Calculated properties

formula  case  functional  remark  result
elementary step CH₃N(CH₂)CH₂* + * → CH₃N(CH)CH₂* + H* on RuAl(100) with Al termination  -  harmonic transition-state theory on rev-vdW-DF2  this method missed its lab check on barriers  log10 of the rate constant of the forward reaction in s⁻¹ at 200 °C 2.3; log10 of the rate constant of the forward reaction in s⁻¹ at 300 °C 4.3; log10 of the rate constant of the forward reaction in s⁻¹ at 400 °C 5.8; log10(k_rev/s⁻¹) at 300 °C, per site at unit coverages 8.6
reaction of adsorbed NH₂ with adsorbed O to give adsorbed NH and OH on the Si-terminated hexagonal MoSi₂(10-11) surface  -  harmonic transition-state theory on rev-vdW-DF2  this method missed its lab check on barriers  log10 k_fwd (s⁻¹ per site, unit coverages) at 200 °C 2.5; log10 k_fwd (s⁻¹ per site, unit coverages) at 300 °C 4.5; log10 k_fwd (s⁻¹ per site, unit coverages) at 400 °C 5.9; log10(k_rev/s⁻¹) at 300 °C, per site at unit coverages 8.0
reaction Mo(NH3)(Cp)* → Mo(NH2)(Cp)* + H* on Mo/N-terminated β-Mo2N(001)  -  harmonic transition-state theory on RPBE//rev-vdW-DF2  -  log10 of the rate constant of the forward reaction in s⁻¹ at 200 °C 10.4; log10 of the rate constant of the forward reaction in s⁻¹ at 300 °C 10.8; log10 of the rate constant of the forward reaction in s⁻¹ at 400 °C 11.0; log10(k_rev/s⁻¹) at 300 °C, per site at unit coverages -0.3
the reaction CH3NC(CH3)(O)NCH3* → CH3NC(CH3)O* + CH3N* on Ru(0001)  -  harmonic transition-state theory on RPBE//rev-vdW-DF2  -  log10 of the rate constant of the forward reaction in s⁻¹ at 200 °C 10.8; log10 of the rate constant of the forward reaction in s⁻¹ at 300 °C 11.3; log10 of the rate constant of the forward reaction in s⁻¹ at 400 °C 11.6; log10(k_rev/s⁻¹) at 300 °C, per site at unit coverages -7.0
the reaction SiH4* → SiH3* + H* on Mo(110) precovered with 4.5 N(CH3)2 per nm²  1.12 nm² cell  harmonic transition-state theory on r2SCAN+rVV10//rev-vdW-DF2  the same calculation in rev-vdW-DF2 missed its lab check on clean surfaces' barriers; the layer rearranges into a higher form than its reference, and a lower one may exist; an adsorbed state may be short-lived; it may split as it lands  log10 of the rate constant of the forward reaction in s⁻¹ at 200 °C 12.0; log10 of the rate constant of the forward reaction in s⁻¹ at 300 °C 12.3; log10 of the rate constant of the forward reaction in s⁻¹ at 400 °C 12.5
the reaction Rh(acac)(CO)2* + H* → Rh(CO)2* + Hacac* on Si-terminated MnP-type RhSi(011) (axes b < a < c)  Hacac: acetylacetone (enol), acac: acetylacetonate  harmonic transition-state theory on optB88-vdW//rev-vdW-DF2  the same calculation in rev-vdW-DF2 missed its lab check on barriers; only an estimate, as no saddle converged  log10 k_fwd (s⁻¹ per site, unit coverages) at 200 °C 5.4; log10 k_fwd (s⁻¹ per site, unit coverages) at 300 °C 6.8; log10 k_fwd (s⁻¹ per site, unit coverages) at 400 °C 7.8; log10(k_rev/s⁻¹) at 300 °C, per site at unit coverages 4.1
reaction of adsorbed C₆H₆ with adsorbed O to form adsorbed cyclic CCHCHCHCHCH and adsorbed OH on Ir(111)  -  harmonic transition-state theory on optB88-vdW//rev-vdW-DF2  the same calculation in rev-vdW-DF2 missed its lab check on barriers  log10 k_fwd (s⁻¹ per site, unit coverages) at 200 °C -5.2; log10 k_fwd (s⁻¹ per site, unit coverages) at 300 °C -1.9; log10 k_fwd (s⁻¹ per site, unit coverages) at 400 °C 0.4; log10(k_rev/s⁻¹) at 300 °C, per site at unit coverages 5.0
the reaction Al(CH3CH(CH2)CH3)2(iPr-amd)* → Al(CH3CH(CH2)CH3)2* + iPr-amd* on Al-terminated θ-CuAl2(001)  iPr-amd: N,N'-diisopropylacetamidinate  harmonic transition-state theory on rev-vdW-DF2  this method missed its lab check on barriers  log10 of the rate constant of the forward reaction in s⁻¹ at 200 °C 6.6; log10 of the rate constant of the forward reaction in s⁻¹ at 300 °C 7.4; log10 of the rate constant of the forward reaction in s⁻¹ at 400 °C 7.9; log10(k_rev/s⁻¹) at 300 °C, per site at unit coverages 4.5; log10 of the probability of reaction per surface impingement from the gas at 300 °C -2.1
BHOC(CH₃)(CHC(CH₃)(O))* → BOC(CH₃)(CHC(CH₃)(O))* + H* on Cu(111)  -  harmonic transition-state theory on rev-vdW-DF2  this method missed its lab check on barriers  log10 of the rate constant of the forward reaction in s⁻¹ at 200 °C 10.0; log10 of the rate constant of the forward reaction in s⁻¹ at 300 °C 10.6; log10 of the rate constant of the forward reaction in s⁻¹ at 400 °C 11.1; log10(k_rev/s⁻¹) at 300 °C, per site at unit coverages 10.2
reaction Zr(CH3)Cp2* → Zr(CH3)(Cp)* + (Cp)* on Si-terminated ZrSi2(021) (axes c < a < b)  -  harmonic transition-state theory on RPBE//rev-vdW-DF2  DFT didn't follow the whole path; further bonds break past the saddle  log10 of the rate constant of the forward reaction in s⁻¹ at 200 °C 6.0; log10 of the rate constant of the forward reaction in s⁻¹ at 300 °C 7.4; log10 of the rate constant of the forward reaction in s⁻¹ at 400 °C 8.3; log10(k_rev/s⁻¹) at 300 °C, per site at unit coverages 4.8
the reaction CHCH2CHC* → CCH2CHC* + H* on Rh(211)  -  harmonic transition-state theory on RPBE//rev-vdW-DF2  -  log10 of the rate constant of the forward reaction in s⁻¹ at 200 °C 8.8; log10 of the rate constant of the forward reaction in s⁻¹ at 300 °C 9.6; log10 of the rate constant of the forward reaction in s⁻¹ at 400 °C 10.1; log10(k_rev/s⁻¹) at 300 °C, per site at unit coverages 6.9
reaction cyclo[C(CHCH2)CCHCHCH]* → cyclo[C(CH)CCHCHCH]* + CH2* on Si-terminated IrSi(011) (axes b < a < c)  -  harmonic transition-state theory on rev-vdW-DF2  this method missed its lab check on barriers  log10 of the rate constant of the forward reaction in s⁻¹ at 200 °C -0.8; log10 of the rate constant of the forward reaction in s⁻¹ at 300 °C 1.8; log10 of the rate constant of the forward reaction in s⁻¹ at 400 °C 3.6; log10(k_rev/s⁻¹) at 300 °C, per site at unit coverages 4.7
reaction Ru(Cp)* + H* → Ru* + CpH* on Ru/Si-terminated CsCl-type RuSi(110)  -  harmonic transition-state theory on RPBE//rev-vdW-DF2  the saddle is only one stage's, and another may be higher; DFT didn't follow the whole path  log10 k_fwd (s⁻¹ per site, unit coverages) at 200 °C -20.6; log10 k_fwd (s⁻¹ per site, unit coverages) at 300 °C -14.9; log10 k_fwd (s⁻¹ per site, unit coverages) at 400 °C -10.8; log10(k_rev/s⁻¹) at 300 °C, per site at unit coverages 1.6
Me-amd* + SiCl* formation from SiClN(C(CH₃)(NCH₃))(CH₃)* on (111)-oriented, Si-terminated CoSi₂  Me-amd: N,N'-dimethylacetamidinate  harmonic transition-state theory on r2SCAN+rVV10//rev-vdW-DF2  the same calculation in rev-vdW-DF2 missed its lab check on barriers  log10 of the rate constant of the forward reaction in s⁻¹ at 200 °C -0.1; log10 of the rate constant of the forward reaction in s⁻¹ at 300 °C 2.1; log10 of the rate constant of the forward reaction in s⁻¹ at 400 °C 3.7; log10(k_rev/s⁻¹) at 300 °C, per site at unit coverages 1.5
the reaction Si3H8* + Br* → SiH3SiH2SiH2* + HBr* on Si-terminated C49-TiSi2(021) (axes a < c < b)  -  harmonic transition-state theory on rev-vdW-DF2  this method missed its lab check on barriers; an adsorbate has partly split  log10 k_fwd (s⁻¹ per site, unit coverages) at 200 °C 0.1; log10 k_fwd (s⁻¹ per site, unit coverages) at 300 °C 2.6; log10 k_fwd (s⁻¹ per site, unit coverages) at 400 °C 4.2
elementary step AlH₃I* + * → AlH₂I* + H* on Al₃Ti(110) with Al termination  -  harmonic transition-state theory on RPBE//rev-vdW-DF2  -  log10 of the rate constant of the forward reaction in s⁻¹ at 200 °C 12.3; log10 of the rate constant of the forward reaction in s⁻¹ at 300 °C 12.5; log10 of the rate constant of the forward reaction in s⁻¹ at 400 °C 12.7; log10(k_rev/s⁻¹) at 300 °C, per site at unit coverages 11.7
surface reaction C2(ad) → 2 C(ad) on the (Al,Ni)-terminated NiAl(110) slab  -  harmonic transition-state theory on RPBE//rev-vdW-DF2  a much lower path may exist  log10 of the rate constant of the forward reaction in s⁻¹ at 200 °C -9.2; log10 of the rate constant of the forward reaction in s⁻¹ at 300 °C -5.4; log10 of the rate constant of the forward reaction in s⁻¹ at 400 °C -2.6; log10(k_rev/s⁻¹) at 300 °C, per site at unit coverages -1.9
elementary step SiFI* + * → SiF* + I* on NiSi₂(111) with Si termination  -  harmonic transition-state theory on optB88-vdW//rev-vdW-DF2  the same calculation in rev-vdW-DF2 missed its lab check on barriers; no saddle, as the path falls straight to the products  log10 of the rate constant of the forward reaction in s⁻¹ at 200 °C 12.4; log10 of the rate constant of the forward reaction in s⁻¹ at 300 °C 12.4; log10 of the rate constant of the forward reaction in s⁻¹ at 400 °C 12.4; log10(k_rev/s⁻¹) at 300 °C, per site at unit coverages 11.0
CH₃OH* → CH₃O* + H* on the N-terminated ε-TaN(10-11) surface  -  harmonic transition-state theory on optB88-vdW//rev-vdW-DF2  the same calculation in rev-vdW-DF2 missed its lab check on barriers  log10 of the rate constant of the forward reaction in s⁻¹ at 200 °C 11.5; log10 of the rate constant of the forward reaction in s⁻¹ at 300 °C 11.6; log10 of the rate constant of the forward reaction in s⁻¹ at 400 °C 11.8; log10(k_rev/s⁻¹) at 300 °C, per site at unit coverages -4.6; log10 of the probability of reaction per surface impingement from the gas at 300 °C 0.0
reaction Mo(cyclo[CCHCHCHCH])(Cp)* → Mo(Cp)* + cyclo[CCHCHCHCH]* on Si-terminated Mo3Si(110)  -  harmonic transition-state theory on optB88-vdW//rev-vdW-DF2  the same calculation in rev-vdW-DF2 missed its lab check on barriers  log10 of the rate constant of the forward reaction in s⁻¹ at 200 °C 3.6; log10 of the rate constant of the forward reaction in s⁻¹ at 300 °C 5.3; log10 of the rate constant of the forward reaction in s⁻¹ at 400 °C 6.4; log10(k_rev/s⁻¹) at 300 °C, per site at unit coverages 2.4
acac(ads) → CH₃CCHC(CH₃)O(ads) + O(ads) on IrAl(110) with mixed Al/Ir termination  acac: acetylacetonate  harmonic transition-state theory on rev-vdW-DF2  this method missed its lab check on barriers  log10 of the rate constant of the forward reaction in s⁻¹ at 200 °C 9.6; log10 of the rate constant of the forward reaction in s⁻¹ at 300 °C 10.2; log10 of the rate constant of the forward reaction in s⁻¹ at 400 °C 10.6; log10(k_rev/s⁻¹) at 300 °C, per site at unit coverages 6.8
loss of one F atom from adsorbed CF₃ to the W(110) surface, leaving CF₂* and F*  -  harmonic transition-state theory on RPBE//rev-vdW-DF2  further bonds break past the saddle  log10 of the rate constant of the forward reaction in s⁻¹ at 200 °C 12.9; log10 of the rate constant of the forward reaction in s⁻¹ at 300 °C 12.8; log10 of the rate constant of the forward reaction in s⁻¹ at 400 °C 12.8; log10(k_rev/s⁻¹) at 300 °C, per site at unit coverages 4.1
reaction Co(iPr-amd)* → Co(CH3CH(CH2)NC(CH3)NCH(CH3)CH3)* + H* on Co(0001)  iPr-amd: N,N'-diisopropylacetamidinate  harmonic transition-state theory on RPBE//rev-vdW-DF2  -  log10 of the rate constant of the forward reaction in s⁻¹ at 200 °C 1.7; log10 of the rate constant of the forward reaction in s⁻¹ at 300 °C 3.7; log10 of the rate constant of the forward reaction in s⁻¹ at 400 °C 5.1; log10(k_rev/s⁻¹) at 300 °C, per site at unit coverages 4.6
Al(N(CH₃)₂)2 + Ti(CH₃)Cl₃ → Al(N(CH₃)₂)2Cl + Ti(CH₃)Cl₂ (all species adsorbed, γ-TiAl(110), Al termination)  -  harmonic transition-state theory on RPBE//rev-vdW-DF2  close to its periodic image, so may depend on the cell's size; a lower minimum lies just before the saddle  log10 k_fwd (s⁻¹ per site, unit coverages) at 200 °C 5.5; log10 k_fwd (s⁻¹ per site, unit coverages) at 300 °C 6.8; log10 k_fwd (s⁻¹ per site, unit coverages) at 400 °C 7.8
the reaction HCOOH* + Cl* → HCOO* + HCl* on Ni(111)  -  harmonic transition-state theory on optB88-vdW//rev-vdW-DF2  the same calculation in rev-vdW-DF2 missed its lab check on barriers; only an estimate, as no saddle converged  log10 k_fwd (s⁻¹ per site, unit coverages) at 200 °C 3.0; log10 k_fwd (s⁻¹ per site, unit coverages) at 300 °C 4.7; log10 k_fwd (s⁻¹ per site, unit coverages) at 400 °C 5.9; log10(k_rev/s⁻¹) at 300 °C, per site at unit coverages 10.3
AlH₂(N(CH₃)₃)* → AlH₂* + N(CH₃)₃* on the Al-terminated Al₃Ta(110) surface  -  harmonic transition-state theory on RPBE//rev-vdW-DF2  -  log10 of the rate constant of the forward reaction in s⁻¹ at 200 °C 7.5; log10 of the rate constant of the forward reaction in s⁻¹ at 300 °C 8.5; log10 of the rate constant of the forward reaction in s⁻¹ at 400 °C 9.2; log10(k_rev/s⁻¹) at 300 °C, per site at unit coverages 9.3
reaction NiCp2* → Ni(cyclo[CCHCHCHCH])(Cp)* + H* on Ni-terminated δ-Ni2Si(100) (axes b < a < c)  -  harmonic transition-state theory on RPBE//rev-vdW-DF2  -  log10 of the rate constant of the forward reaction in s⁻¹ at 200 °C 2.4; log10 of the rate constant of the forward reaction in s⁻¹ at 300 °C 4.3; log10 of the rate constant of the forward reaction in s⁻¹ at 400 °C 5.7; log10(k_rev/s⁻¹) at 300 °C, per site at unit coverages -8.0; log10 of the probability of reaction per surface impingement from the gas at 300 °C -10.3
the reaction Ti(NH2)Cl2* → Ti(HCl)(NH)Cl* on N/Ti-terminated TiN(100)  -  harmonic transition-state theory on optB88-vdW//rev-vdW-DF2  the same calculation in rev-vdW-DF2 missed its lab check on barriers  log10 of the rate constant of the forward reaction in s⁻¹ at 200 °C -12.1; log10 of the rate constant of the forward reaction in s⁻¹ at 300 °C -7.5; log10 of the rate constant of the forward reaction in s⁻¹ at 400 °C -4.3; log10(k_−1/s⁻¹), reverse step, T = 300 °C 12.2
reaction Ni(iPr-amd)* + H* → Ni* + HiPr-amd* on Ni/Si-terminated NiSi(111)  HiPr-amd: N,N'-diisopropylacetamidine, iPr-amd: N,N'-diisopropylacetamidinate  harmonic transition-state theory on optB88-vdW//rev-vdW-DF2  the same calculation in rev-vdW-DF2 missed its lab check on barriers; no saddle was found on the path  log10 k_fwd (s⁻¹ per site, unit coverages) at 200 °C -7.5; log10 k_fwd (s⁻¹ per site, unit coverages) at 300 °C -3.6; log10 k_fwd (s⁻¹ per site, unit coverages) at 400 °C -0.9; log10(k_rev/s⁻¹) at 300 °C, per site at unit coverages 1.8
N loss from CH₃N* to give CH₃* and N* on the Si-terminated (210) facet of TiSi (axis convention b < c < a)  -  harmonic transition-state theory on optB88-vdW//rev-vdW-DF2  the same calculation in rev-vdW-DF2 missed its lab check on barriers  log10 of the rate constant of the forward reaction in s⁻¹ at 200 °C -3.3; log10 of the rate constant of the forward reaction in s⁻¹ at 300 °C -0.4; log10 of the rate constant of the forward reaction in s⁻¹ at 400 °C 1.7; log10(k_rev/s⁻¹) at 300 °C, per site at unit coverages 0.9
elementary step SiH₂I* + * → SiH₂* + I* on NbSi₂(10-12) with Si termination  -  harmonic transition-state theory on RPBE//rev-vdW-DF2  a bond is so stretched that an adsorbate may be little more than its pieces; the saddle has no imaginary mode on a rigid slab  log10 of the rate constant of the forward reaction in s⁻¹ at 200 °C 12.2; log10 of the rate constant of the forward reaction in s⁻¹ at 300 °C 12.2; log10 of the rate constant of the forward reaction in s⁻¹ at 400 °C 12.2
the reaction Rh(CH3C(CH2)CH3)Cl2* → RhCl2* + CH3C(CH2)CH3* on Al/Rh-terminated RhAl(110)  -  harmonic transition-state theory on RPBE//rev-vdW-DF2  no saddle, as the path falls straight to the products  log10 of the rate constant of the forward reaction in s⁻¹ at 200 °C 11.2; log10 of the rate constant of the forward reaction in s⁻¹ at 300 °C 11.5; log10 of the rate constant of the forward reaction in s⁻¹ at 400 °C 11.8; log10(k_rev/s⁻¹) at 300 °C, per site at unit coverages 10.4